Compound & System & Method & Remark & Result \\
\hline
Rh_2/Si(100)-(2×1) with each dimer capped by one NH$_{2}$ and one H, all NH$_{2}$ groups lying along one side of the row & most stable structure found, including reactions with the surface & rev-vdW-DF2 & the same calculation in r2SCAN+rVV10 missed its lab check; may include a change of the surface itself; an atom lies within the surface; it reacts with the surface, and a lower structure may well be missing & E$_{form}$ per atom (vs. bulk metal) 0.71 eV; E$_{bind}$ per atom, free-atom reference (positive = stable) 5.40 eV \\
CF$_{2}$ adsorption on fluorinated monoclinic HfO$_{2}$(001), bridging F coverage 7.6 nm⁻² & 0.95 intact molecules per nm² & r²SCAN+rVV10 & one of several forms of this termination; the surface is metastable, as it has a lower form; at best metastable, as a reacted form is lower in r2SCAN+rVV10 & shortest adsorbate–surface C–Hf distance 2.21 Å; shortest adsorbate–surface C–O distance 1.47 Å; largest-magnitude change in C-F bond length on adsorption (signed) 0.053 Å \\